Relaxed structures from a DFT study of these cases:
- HfCl4 adsorbed on a full inhibitor layer of (dimethylamino)trimethylsilane (bound by SiMe3(NMe2) + H* → SiC3H9* + C2H7N; 2.8 per nm²) on wurtzite CoO(0001) with 5.7 bridging OH per nm² (a model of cobalt's native oxide)
- the reaction O-[C3H9Si]* + HfCl4 → O-HfCl3* + [C3H9Si]Cl at a full inhibitor layer of (dimethylamino)trimethylsilane (bound by SiMe3(NMe2) + H* → SiC3H9* + C2H7N; 2.8 per nm²) on wurtzite CoO(0001) with 5.7 bridging OH per nm² (a model of cobalt's native oxide)
- the reaction O-H* + HfCl4 → O-HfCl3* + HCl at a full inhibitor layer of (dimethylamino)trimethylsilane (bound by SiMe3(NMe2) + H* → SiC3H9* + C2H7N; 2.8 per nm²) on wurtzite CoO(0001) with 5.7 bridging OH per nm² (a model of cobalt's native oxide)
- the reaction HfCl4 → HfCl3* + Cl* at a full inhibitor layer of (dimethylamino)trimethylsilane (bound by SiMe3(NMe2) + H* → SiC3H9* + C2H7N; 2.8 per nm²) on wurtzite CoO(0001) with 5.7 bridging OH per nm² (a model of cobalt's native oxide)
- HfCl4 adsorbed on a full inhibitor layer of (dimethylamino)trimethylsilane (bound by SiMe3(NMe2) + H* → SiC3H9* + C2H7N; 2.8 per nm²), less one molecule per cell, on wurtzite CoO(0001) with 5.7 bridging OH per nm² (a model of cobalt's native oxide)
- the reaction HfCl4 → HfCl3* + Cl* at a full inhibitor layer of (dimethylamino)trimethylsilane (bound by SiMe3(NMe2) + H* → SiC3H9* + C2H7N; 2.8 per nm²), less one molecule per cell, on wurtzite CoO(0001) with 5.7 bridging OH per nm² (a model of cobalt's native oxide)
- the reaction O-H* + HfCl4 → O-HfCl3* + HCl at a full inhibitor layer of (dimethylamino)trimethylsilane (bound by SiMe3(NMe2) + H* → SiC3H9* + C2H7N; 2.8 per nm²), less one molecule per cell, on wurtzite CoO(0001) with 5.7 bridging OH per nm² (a model of cobalt's native oxide)
- the reaction O-[C3H9Si]* + HfCl4 → O-HfCl3* + [C3H9Si]Cl at a full inhibitor layer of (dimethylamino)trimethylsilane (bound by SiMe3(NMe2) + H* → SiC3H9* + C2H7N; 2.8 per nm²), less one molecule per cell, on wurtzite CoO(0001) with 5.7 bridging OH per nm² (a model of cobalt's native oxide)

They can include metastable forms and reference structures, such as a clean host or a free molecule. Learned potentials proposed many of the starting structures, and made any amorphous part.

A slab (C9Co48H40O56Si3), relaxed in r2SCAN+rVV10 with the first 40 atoms held:
156
Lattice="12.7368 0 0 -6.3684 11.0304 0 0 0 25" pbc="T T F"
H 1.754 0.906 6.001
H 8.122 0.905 6.001
H 0.161 3.662 6
H 6.529 3.664 6.001
H -1.429 6.42 6.001
H 4.937 6.42 6.001
H -3.023 9.176 6.001
H 3.343 9.177 6.001
O 1.616 0.841 6.953
O 7.983 0.842 6.953
O 4.662 0.851 7.036
O 11.029 0.853 7.035
O 0.023 3.599 6.952
O 3.07 3.609 7.035
O 6.391 3.6 6.953
O 9.437 3.61 7.036
O -1.568 6.356 6.953
O 1.477 6.366 7.035
O 4.799 6.357 6.953
O 7.845 6.368 7.035
O -3.161 9.113 6.953
O -0.115 9.124 7.035
O 3.206 9.114 6.953
O 6.253 9.125 7.036
Co -0.131 1.685 7.573
Co 6.237 1.686 7.574
Co -1.722 4.443 7.574
Co 4.645 4.444 7.574
Co -3.314 7.199 7.574
Co 3.053 7.201 7.574
Co -4.906 9.958 7.574
Co 1.461 9.959 7.574
Co 3.227 1.888 7.74
Co 9.595 1.89 7.74
Co 1.635 4.645 7.739
Co 8.002 4.647 7.74
Co 0.044 7.403 7.741
Co 6.411 7.405 7.739
Co -1.549 10.16 7.74
Co 4.818 10.162 7.739
O -0.056 1.812 9.527
O 6.311 1.812 9.522
O -1.633 4.592 9.51
O 4.765 4.576 9.515
O -3.25 7.38 9.544
O 3.132 7.362 9.525
O -4.824 10.079 9.516
O 1.549 10.13 9.5
O 3.166 1.862 9.691
O 9.574 1.858 9.701
O 1.593 4.613 9.691
O 7.962 4.623 9.711
O 0.01 7.331 9.684
O 6.396 7.341 9.694
O -1.586 10.125 9.695
O 4.753 10.131 9.698
Co 1.54 0.9 10.136
Co -0.045 3.665 10.143
Co -1.65 6.432 10.136
Co 4.731 6.427 10.119
Co 7.918 0.926 10.181
Co 6.346 3.635 10.201
Co -3.216 9.212 10.206
Co 3.106 9.207 10.197
Co 3.196 3.716 10.345
Co 0.025 9.196 10.317
Co 6.326 9.184 10.314
Co 4.759 0.94 10.385
Co 11.138 0.931 10.419
Co 9.56 3.705 10.377
Co 1.604 6.448 10.389
Co 7.968 6.449 10.439
O 4.742 6.355 12.04
O 1.602 0.74 12.086
O 7.963 0.836 12.08
O 6.359 3.49 12.123
O -0.04 3.562 12.064
O -1.693 6.358 12.064
O 3.047 9.151 12.112
O 0.058 9.07 12.239
O -3.153 9.294 12.192
O 4.656 0.945 12.338
O 9.579 3.717 12.335
O 3.189 3.754 12.316
O 6.234 9.122 12.32
O 11.158 0.895 12.406
O 1.599 6.394 12.37
O 7.968 6.467 12.436
Co -4.875 9.93 12.474
Co 4.883 4.575 12.714
Co 3.226 7.353 12.733
Co 0.087 1.783 12.758
Co 3.058 1.866 12.805
Co -1.517 4.594 12.799
Co -3.123 7.434 12.787
Co 9.433 1.804 12.937
Co -0.121 7.251 12.925
Co 6.448 1.725 12.991
Co 1.463 4.52 13.008
Co 7.848 4.528 13.034
Co -1.488 10.084 13.013
Co 1.565 10.116 13.002
Co 6.205 7.245 13.057
Co 4.55 10.042 13.078
O 1.522 2.553 14.03
O 7.959 2.692 14.124
O 4.585 8.121 14.074
O -1.682 8.154 14.078
O -0.049 11.019 14.138
O -0.132 5.289 14.176
O 6.158 5.324 14.183
O 3.085 10.843 14.31
H 1.49 2.529 14.989
H -1.773 8.124 15.033
H 4.439 8.073 15.022
H 7.95 2.604 15.079
H 0.065 10.991 15.09
H 5.585 2.414 15.325
H 4.042 3.261 15.314
H 1.876 7.26 15.326
H 11.707 1.653 15.428
H 10.267 2.663 15.506
H 0.404 8.17 15.635
Si 5.868 4.886 15.74
C 5.017 3.213 15.812
Si 0.008 5.678 15.763
H -2.417 6.236 15.837
Si 9.731 0.221 15.865
C 0.971 7.287 15.944
C 10.757 1.794 15.957
H 3.787 6.221 16.045
H 1.992 4.271 16.334
H 8.252 4.269 16.268
H 5.288 9.716 16.273
H 7.475 1.22 16.484
C -1.689 5.823 16.541
C 4.718 6.087 16.6
H 0.472 3.401 16.652
C 0.969 4.373 16.707
C 7.463 4.873 16.722
H 5.187 7.064 16.74
H 4.838 2.912 16.85
H -2.061 4.839 16.839
H 7.858 5.889 16.808
H 3.766 8.998 16.839
C 4.336 9.929 16.768
C 8.147 0.441 16.853
H 1.22 10.529 16.879
H 10.991 2.047 16.996
H 1.288 7.436 16.982
H -1.683 6.453 17.435
H 4.454 5.712 17.594
H 7.298 4.501 17.738
H 1.036 4.643 17.765
H 4.56 10.246 17.791
H 8.389 0.692 17.889

A slab (C9Cl4Co48H40HfO56Si3), relaxed in r2SCAN+rVV10 with the first 40 atoms held:
161
Lattice="12.7368 0 0 -6.3684 11.0304 0 0 0 27.5" pbc="T T F"
H 1.754 0.906 6
H 8.122 0.905 6.001
H 0.161 3.662 6
H 6.529 3.664 6.001
H -1.429 6.42 6.001
H 4.937 6.42 6
H -3.023 9.176 6.001
H 3.343 9.177 6.001
O 1.616 0.841 6.953
O 7.983 0.842 6.953
O 4.662 0.851 7.036
O 11.029 0.853 7.035
O 0.023 3.599 6.952
O 3.07 3.609 7.035
O 6.391 3.6 6.953
O 9.437 3.61 7.036
O -1.568 6.356 6.953
O 1.477 6.366 7.035
O 4.799 6.357 6.953
O 7.845 6.368 7.035
O -3.161 9.113 6.953
O -0.115 9.124 7.035
O 3.206 9.114 6.953
O 6.253 9.125 7.036
Co -0.131 1.685 7.573
Co 6.237 1.686 7.574
Co -1.722 4.443 7.574
Co 4.645 4.444 7.574
Co -3.314 7.199 7.574
Co 3.053 7.201 7.574
Co -4.906 9.958 7.574
Co 1.461 9.959 7.574
Co 3.227 1.888 7.74
Co 9.595 1.89 7.74
Co 1.635 4.645 7.739
Co 8.002 4.647 7.74
Co 0.044 7.403 7.741
Co 6.411 7.405 7.739
Co -1.549 10.16 7.74
Co 4.818 10.162 7.739
O -0.035 1.813 9.524
O 6.314 1.835 9.514
O -1.641 4.598 9.526
O 4.696 4.565 9.525
O -3.246 7.381 9.533
O 3.183 7.392 9.491
O -4.813 10.113 9.535
O 1.515 10.109 9.522
O 3.182 1.85 9.719
O 9.546 1.881 9.692
O 1.614 4.587 9.692
O 7.987 4.594 9.698
O 6.372 7.346 9.671
O 0 7.369 9.695
O -1.581 10.111 9.722
O 4.768 10.134 9.668
Co -0.049 3.662 10.134
Co 6.323 3.684 10.133
Co -1.657 6.44 10.146
Co 4.737 6.415 10.14
Co 1.544 0.91 10.221
Co 7.916 0.926 10.155
Co -3.237 9.203 10.233
Co 3.13 9.226 10.154
Co 1.64 6.464 10.253
Co 6.344 9.197 10.323
Co 4.784 0.937 10.372
Co 11.124 0.938 10.354
Co 3.182 3.682 10.434
Co 9.569 3.702 10.438
Co 7.949 6.442 10.362
Co 0.011 9.202 10.408
O 4.72 6.347 12.047
O 7.898 0.857 12.07
O -0.001 3.589 12.061
O 6.283 3.631 12.051
O -1.66 6.434 12.088
O 3.109 9.168 12.064
O 1.573 0.863 12.182
O 1.715 6.477 12.208
O 6.256 9.144 12.248
O -3.211 9.205 12.201
O 11.068 0.875 12.291
O 7.888 6.415 12.32
O 4.79 0.933 12.364
O 9.618 3.715 12.409
O 0.042 9.122 12.423
O 3.137 3.682 12.463
Co -3.229 7.334 12.748
Co -0.042 1.784 12.776
Co 6.425 1.871 12.785
Co -1.472 4.633 12.847
Co 1.469 4.637 12.813
Co 4.825 4.618 12.847
Co -0.002 7.207 12.791
Co 3.283 7.41 12.768
Co -4.865 10.05 12.769
Co -1.588 10.087 12.933
Co 1.668 10.153 12.864
Co 3.127 1.783 12.962
Co 9.44 1.779 13.046
Co 7.824 4.54 12.997
Co 6.205 7.287 13.036
Co 4.618 10.063 13.067
O 7.793 2.687 14.044
O -0.014 5.511 14.043
O 4.592 8.19 14.079
O 6.157 5.44 14.161
O 3.011 10.969 14.214
O -2.603 7.395 14.68
H -2.275 8.327 14.848
O -1.891 9.92 14.841
O 2.806 1.286 14.873
H 1.912 1.66 15.048
Cl -0.078 2.232 14.98
H 7.73 2.664 15.003
H 4.546 8.153 15.039
Cl -5.336 9.796 15.047
H 2.845 5.369 15.236
H 1.48 7.982 15.167
H 8.828 4.998 15.37
H -3.194 7.223 15.429
H 5.578 2.849 15.458
Si 0.426 5.772 15.634
H -0.214 8.187 15.647
H 0.414 10.253 15.607
H 9.743 2.537 15.849
H 2.071 3.882 15.812
Si 6.328 5.21 15.794
C 0.692 7.609 15.837
Si 9.117 0.082 15.854
H 6.781 0.947 15.913
C 2.09 4.967 15.925
Hf -3.134 10.653 16.023
C 7.283 0.011 16.168
C 8.163 5.205 16.218
C 5.514 3.598 16.254
H 4.45 3.734 16.456
C 9.749 1.702 16.555
H -1.233 4.2 16.6
H 8.442 6.173 16.648
H 4.484 6.673 16.618
H 6.036 7.556 16.568
H 3.251 8.76 16.555
H 4.711 9.78 16.564
C -0.863 5.197 16.84
C 5.562 6.594 16.781
C 3.638 9.755 16.777
H 10.775 1.61 16.912
H 2.442 5.186 16.938
H -1.706 5.889 16.869
H 1.007 7.849 16.857
H 8.402 4.459 16.981
H 5.946 3.152 17.153
H 0.705 10.861 17.226
H 9.12 1.982 17.407
Cl -3.441 8.7 17.472
Cl 4.153 0.888 17.804
H -0.438 5.162 17.847
H 5.709 6.403 17.848
H 3.524 9.908 17.854

A slab (C9Cl3Co48H39HfO56Si3), relaxed in r2SCAN+rVV10 with the first 40 atoms held:
159
Lattice="12.7368 0 0 -6.3684 11.0304 0 0 0 27.5" pbc="T T F"
H 1.754 0.906 6
H 8.122 0.905 6.001
H 0.161 3.662 6
H 6.529 3.664 6.001
H -1.429 6.42 6.001
H 4.937 6.42 6
H -3.023 9.176 6.001
H 3.343 9.177 6.001
O 1.616 0.841 6.953
O 7.983 0.842 6.953
O 4.662 0.851 7.036
O 11.029 0.853 7.035
O 0.023 3.599 6.952
O 3.07 3.609 7.035
O 6.391 3.6 6.953
O 9.437 3.61 7.036
O -1.568 6.356 6.953
O 1.477 6.366 7.035
O 4.799 6.357 6.953
O 7.845 6.368 7.035
O -3.161 9.113 6.953
O -0.115 9.124 7.035
O 3.206 9.114 6.953
O 6.253 9.125 7.036
Co -0.131 1.685 7.573
Co 6.237 1.686 7.574
Co -1.722 4.443 7.574
Co 4.645 4.444 7.574
Co -3.314 7.199 7.574
Co 3.053 7.201 7.574
Co -4.906 9.958 7.574
Co 1.461 9.959 7.574
Co 3.227 1.888 7.74
Co 9.595 1.89 7.74
Co 1.635 4.645 7.739
Co 8.002 4.647 7.74
Co 0.044 7.403 7.741
Co 6.411 7.405 7.739
Co -1.549 10.16 7.74
Co 4.818 10.162 7.739
O -0.036 1.815 9.536
O 6.303 1.825 9.519
O -1.63 4.575 9.534
O 4.709 4.579 9.518
O -3.246 7.362 9.517
O 3.165 7.358 9.5
O 1.532 10.103 9.516
O -4.843 10.153 9.519
O 3.213 1.856 9.719
O 9.543 1.873 9.686
O 1.575 4.592 9.702
O 7.972 4.611 9.702
O 0.005 7.356 9.693
O 6.403 7.372 9.691
O -1.556 10.107 9.703
O 4.786 10.134 9.676
Co 7.911 0.921 10.142
Co 6.321 3.674 10.143
Co -1.654 6.431 10.127
Co 4.759 6.429 10.121
Co -3.248 9.218 10.111
Co 3.148 9.205 10.121
Co 1.562 0.935 10.229
Co -0.055 3.641 10.204
Co 1.622 6.454 10.31
Co 4.788 0.916 10.401
Co 11.118 0.94 10.363
Co 3.174 3.701 10.4
Co 9.549 3.696 10.418
Co 7.97 6.449 10.406
Co 0.025 9.189 10.394
Co 6.364 9.22 10.369
O 4.757 6.36 12.035
O 3.159 9.127 12.029
O -3.294 9.229 12.031
O 7.918 0.844 12.056
O 6.267 3.581 12.056
O -1.684 6.435 12.065
O 1.657 0.939 12.184
O -0.004 3.533 12.166
O 11.056 0.903 12.306
O 1.649 6.496 12.28
O 6.318 9.198 12.315
O 4.791 0.813 12.404
O 9.563 3.693 12.386
O 3.103 3.787 12.398
O 7.961 6.421 12.381
O 0.075 9.124 12.398
Co -1.53 4.623 12.71
Co 0.001 1.718 12.803
Co 6.414 1.812 12.791
Co 4.822 4.619 12.824
Co -3.187 7.426 12.78
Co 3.285 7.375 12.755
Co -4.824 10.131 12.831
Co 1.697 10.121 12.786
Co 1.428 4.666 12.881
Co -0.075 7.231 12.894
Co -1.654 9.945 12.866
Co 3.214 1.893 12.952
Co 7.794 4.518 13.035
Co 6.248 7.294 12.988
Co 4.629 10.061 13.046
Co 9.412 1.766 13.062
O 7.779 2.64 14.05
O -0.16 5.51 14.099
O 4.632 8.165 14.056
O 6.19 5.342 14.157
O -2.151 8.467 14.158
O 3.015 10.867 14.2
H -3.48 9.396 14.734
O -4.218 10.054 14.734
O 3.167 2.051 14.846
H 7.689 2.61 15.007
H 4.571 8.124 15.014
H -1.692 8.228 14.97
Cl 0.059 1.149 15.05
H 10.932 3.011 15.185
H 1.975 8.102 15.184
H 9.825 4.402 15.26
H 0.607 9.224 15.371
C -2.012 3.954 15.697
Si -0.573 5.161 15.679
H 3.691 6.378 15.657
Si 6.072 5.545 15.795
H 6.794 7.97 15.751
C 1.587 8.944 15.771
Si 2.746 10.421 15.776
Hf 2.516 0.669 15.898
H 1.493 3.806 15.916
H 8.143 6.862 15.946
H 5.201 9.899 16.015
H 3.818 4.685 16.11
C 7.104 7.043 16.243
H 7.283 0.973 16.323
C 4.269 5.672 16.258
H -2.228 6.924 16.34
H 6.201 3.16 16.459
C 0.925 4.498 16.544
H -0.567 7.536 16.528
H 7.805 3.928 16.611
C -1.205 6.653 16.614
Cl -1.77 10.679 16.575
C 8.285 0.771 16.709
H 8.883 1.685 16.675
H 10.494 3.705 16.739
C 6.73 4.076 16.739
C 4.331 9.945 16.672
H 1.592 5.319 16.819
H 1.43 8.586 16.793
H 4.222 8.975 17.169
H 4.134 5.931 17.312
H 7.105 7.232 17.32
H 4.579 10.675 17.447
H 0.664 3.961 17.457
H -1.233 6.399 17.678
H 8.165 0.502 17.762
H 6.557 4.219 17.81
Cl 1.72 1.237 18.072

A slab (C9Co48H40O56Si3), relaxed in r2SCAN+rVV10 with the first 40 atoms held:
156
Lattice="12.7368 0 0 -6.3684 11.0304 0 0 0 25" pbc="T T F"
H 1.754 0.906 6.001
H 8.122 0.905 6.001
H 0.161 3.662 6
H 6.529 3.664 6.001
H -1.429 6.42 6.001
H 4.937 6.42 6.001
H -3.023 9.176 6.001
H 3.343 9.177 6.001
O 1.616 0.841 6.953
O 7.983 0.842 6.953
O 4.662 0.851 7.036
O 11.029 0.853 7.035
O 0.023 3.599 6.952
O 3.07 3.609 7.035
O 6.391 3.6 6.953
O 9.437 3.61 7.036
O -1.568 6.356 6.953
O 1.477 6.366 7.035
O 4.799 6.357 6.953
O 7.845 6.368 7.035
O -3.161 9.113 6.953
O -0.115 9.124 7.035
O 3.206 9.114 6.953
O 6.253 9.125 7.036
Co -0.131 1.685 7.573
Co 6.237 1.686 7.574
Co -1.722 4.443 7.574
Co 4.645 4.444 7.574
Co -3.314 7.199 7.574
Co 3.053 7.201 7.574
Co -4.906 9.958 7.574
Co 1.461 9.959 7.574
Co 3.227 1.888 7.74
Co 9.595 1.89 7.74
Co 1.635 4.645 7.739
Co 8.002 4.647 7.74
Co 0.044 7.403 7.741
Co 6.411 7.405 7.739
Co -1.549 10.16 7.74
Co 4.818 10.162 7.739
O -0.064 1.822 9.523
O 6.323 1.825 9.515
O -1.636 4.588 9.516
O 4.727 4.581 9.516
O -3.235 7.344 9.518
O 3.137 7.331 9.517
O -4.828 10.106 9.513
O 1.551 10.094 9.512
O 3.213 1.859 9.701
O 9.593 1.865 9.705
O 1.618 4.609 9.704
O 7.993 4.626 9.701
O 0.035 7.364 9.7
O 6.4 7.382 9.703
O -1.565 10.13 9.698
O 4.806 10.144 9.703
Co 1.557 0.925 10.119
Co 7.94 0.918 10.103
Co -0.033 3.671 10.133
Co 6.343 3.679 10.111
Co -1.624 6.437 10.122
Co 4.753 6.431 10.119
Co -3.22 9.197 10.122
Co 3.166 9.185 10.111
Co 4.787 0.936 10.404
Co 11.152 0.935 10.439
Co 3.196 3.693 10.414
Co 9.567 3.703 10.408
Co 1.607 6.443 10.412
Co 7.971 6.459 10.416
Co 0.012 9.204 10.39
Co 6.379 9.22 10.413
O 7.95 0.834 12.024
O 1.551 0.862 12.038
O 6.351 3.606 12.032
O -1.63 6.384 12.045
O 4.764 6.357 12.041
O -3.24 9.137 12.04
O 3.172 9.092 12.029
O -0.042 3.596 12.059
O 4.788 0.908 12.381
O 11.118 0.894 12.443
O 3.195 3.672 12.393
O 9.559 3.687 12.385
O 1.593 6.411 12.399
O 7.95 6.433 12.406
O 0.004 9.169 12.361
O 6.358 9.205 12.388
Co 6.441 1.823 12.706
Co -1.529 4.612 12.738
Co 4.852 4.586 12.742
Co 3.249 7.321 12.749
Co -3.137 7.364 12.749
Co 1.663 10.072 12.692
Co 0.048 1.816 12.765
Co -4.736 10.122 12.76
Co 3.062 1.766 13.033
Co 9.411 1.77 13.009
Co 1.454 4.521 13.034
Co 7.824 4.535 13.029
Co -0.125 7.283 13.024
Co 6.239 7.298 13.015
Co -1.724 10.038 13.027
Co 4.61 10.031 13.08
O 1.42 2.63 14.093
O 7.81 2.609 14.068
O 4.617 8.135 14.067
O -1.772 8.181 14.068
O -3.375 10.929 14.091
O 6.179 5.316 14.187
O -0.203 5.391 14.173
O 2.893 10.784 14.208
H 6.362 0.545 14.954
H 7.698 2.503 15.016
H 1.333 2.56 15.047
H 4.493 8.04 15.013
H -1.901 8.119 15.017
H -3.463 10.899 15.046
H -0.104 9.827 15.184
H 5.464 2.496 15.364
H 10.424 3.493 15.426
H -0.815 2.578 15.483
H 3.998 3.461 15.469
H 2.275 8.113 15.648
C 0.33 10.749 15.589
Si 2.204 10.595 15.682
Si 5.962 4.928 15.764
Si -0.425 5.049 15.761
C 4.996 3.323 15.903
C -1.343 3.425 15.932
H -2.434 6.469 16.145
H 8.341 4.18 16.172
H 1.953 4.346 16.167
H 3.985 6.365 16.226
C 2.498 8.887 16.39
C -1.462 6.346 16.631
H -0.099 10.904 16.585
H 8.972 1.835 16.695
C 7.609 4.83 16.656
C 1.221 4.993 16.656
H 8.053 5.829 16.704
H 1.657 5.995 16.7
C 4.971 6.227 16.673
H 5.492 7.189 16.685
H -0.951 7.313 16.666
H 3.521 8.741 16.743
C 9.242 0.801 16.917
H 10.333 0.756 16.948
H 4.862 3.017 16.945
H -1.542 3.184 16.979
H 1.839 8.719 17.248
H 7.48 4.485 17.687
H 1.102 4.647 17.686
H 4.813 5.932 17.714
H -1.654 6.045 17.665
H 8.87 0.57 17.919

A slab (C9Cl4Co48H40HfO56Si3), relaxed in r2SCAN+rVV10 with the first 40 atoms held:
161
Lattice="12.7368 0 0 -6.3684 11.0304 0 0 0 27.5" pbc="T T F"
H 1.754 0.906 6
H 8.122 0.905 6.001
H 0.161 3.662 6
H 6.529 3.664 6.001
H -1.429 6.42 6.001
H 4.937 6.42 6
H -3.023 9.176 6.001
H 3.343 9.177 6.001
O 1.616 0.841 6.953
O 7.983 0.842 6.953
O 4.662 0.851 7.036
O 11.029 0.853 7.035
O 0.023 3.599 6.952
O 3.07 3.609 7.035
O 6.391 3.6 6.953
O 9.437 3.61 7.036
O -1.568 6.356 6.953
O 1.477 6.366 7.035
O 4.799 6.357 6.953
O 7.845 6.368 7.035
O -3.161 9.113 6.953
O -0.115 9.124 7.035
O 3.206 9.114 6.953
O 6.253 9.125 7.036
Co -0.131 1.685 7.573
Co 6.237 1.686 7.574
Co -1.722 4.443 7.574
Co 4.645 4.444 7.574
Co -3.314 7.199 7.574
Co 3.053 7.201 7.574
Co -4.906 9.958 7.574
Co 1.461 9.959 7.574
Co 3.227 1.888 7.74
Co 9.595 1.89 7.74
Co 1.635 4.645 7.739
Co 8.002 4.647 7.74
Co 0.044 7.403 7.741
Co 6.411 7.405 7.739
Co -1.549 10.16 7.74
Co 4.818 10.162 7.739
O -0.088 1.806 9.524
O 6.327 1.839 9.544
O -1.61 4.606 9.495
O 4.705 4.633 9.538
O -3.23 7.354 9.508
O 3.148 7.354 9.548
O -4.814 10.125 9.5
O 1.547 10.086 9.53
O 9.532 1.81 9.701
O 3.213 1.86 9.697
O 1.602 4.594 9.681
O 7.937 4.561 9.686
O 6.382 7.345 9.703
O 0.02 7.373 9.671
O 4.759 10.128 9.709
O -1.6 10.155 9.687
Co 1.553 0.942 10.123
Co -0.033 3.659 10.135
Co -1.618 6.451 10.124
Co -3.224 9.201 10.147
Co 7.889 0.875 10.214
Co 6.267 3.679 10.193
Co 4.726 6.446 10.243
Co 3.121 9.186 10.233
Co 9.58 3.682 10.268
Co 7.987 6.412 10.315
Co 6.38 9.217 10.298
Co 4.782 0.945 10.43
Co 11.121 0.93 10.415
Co 3.179 3.698 10.405
Co 1.582 6.436 10.364
Co -0.028 9.21 10.366
O 1.523 0.866 12.034
O -0.049 3.571 12.047
O -1.619 6.385 12.03
O 6.217 3.716 12.145
O -3.278 9.104 12.054
O 7.93 0.775 12.168
O 9.647 3.705 12.228
O 4.812 6.514 12.214
O 3.167 9.176 12.188
O 8.031 6.301 12.3
O 1.491 6.377 12.307
O -0.115 9.159 12.289
O 6.392 9.193 12.273
O 4.792 0.935 12.404
O 11.062 0.932 12.447
O 3.143 3.675 12.356
Co -1.491 4.636 12.749
Co 0.035 1.82 12.798
Co 6.421 1.879 12.778
Co 9.403 1.871 12.845
Co 7.921 4.438 12.81
Co -3.114 7.336 12.779
Co 3.112 7.31 12.763
Co 6.462 7.335 12.798
Co -4.732 10.143 12.782
Co 1.522 9.999 12.914
Co 4.75 10.056 12.893
Co 3.047 1.788 13.035
Co 4.707 4.648 12.973
Co -1.759 10.035 13.049
Co 1.423 4.515 13.052
Co -0.148 7.289 13.074
O 7.877 2.746 14.012
O 1.409 2.62 14.096
O -1.802 8.156 14.089
O -3.4 10.938 14.082
O -0.238 5.362 14.182
O 2.935 7.379 14.749
O 4.763 5.251 14.779
O 1.497 9.441 14.754
H 2.389 8.243 14.874
H 7.812 2.814 14.973
Cl 7.213 7.278 15.044
H -1.923 8.044 15.036
H -3.483 10.886 15.037
H 1.342 2.565 15.053
H 5.786 0.77 15.174
Cl 4.952 9.637 15.156
H -0.886 2.498 15.336
H 9.264 0.92 15.424
H 10.341 3.409 15.413
Hf 4.732 6.966 15.49
H -1.254 10.264 15.743
Si -0.512 4.97 15.767
C -1.396 3.316 15.854
C 5.844 0.018 15.972
H -2.627 6.262 16.056
Si 1.189 10.288 16.116
H 1.89 4.374 16.189
C 8.835 0.604 16.381
C -1.674 6.188 16.588
C 1.117 4.974 16.68
H 1.506 5.994 16.726
H -1.232 7.184 16.683
H 5.522 0.505 16.896
H 8.43 1.491 16.871
H -1.548 3.001 16.891
H 9.667 0.236 16.984
H 4.662 2.616 17.109
Cl 7.538 4.134 17.178
H 0.44 8.355 17.501
H -1.907 5.849 17.602
C 1.209 9.126 17.578
H 1.012 4.614 17.707
H 2.176 8.623 17.66
H 4.144 4.143 17.821
Cl 4.45 6.867 17.832
C 4.618 3.187 18.038
H 1.045 9.663 18.517
H 6.935 1.019 18.645
H 3.991 2.639 18.748
Si 6.319 3.433 18.743
C 7.048 1.834 19.359
H 8.111 1.942 19.579
H 6.128 5.699 19.712
C 6.393 4.711 20.086
H 6.542 1.541 20.283
H 7.394 4.76 20.519
H 5.691 4.453 20.884
